## Rb3WO3F3 [R3]
r²SCAN results
electron effective mass: 2.74 m_e

## ordered In0.25Al0.75P [P-4m2]
SCAN+rVV10 results
volume: 21.5 Å³/atom

## Ta2ZrGe6 [C222]
r²SCAN results
density of states within about 0.2 eV of the Fermi level: 0.242 states/eV per atom

## NaLaS2 [R3m], at the lattice parameters of LaInS2
SCAN0 results
calculated smallest direct gap: 4.918 eV